First-principles data

* Ga diffusion along the Σ7 (321)[-111] symmetric tilt grain boundary in fcc Au: DFT (PBEsol) (remark: the same calculation in r2SCAN missed its lab check) segregation energy referenced to the solute's lowest-energy site in bulk Au (negative values favor segregation) -0.57 eV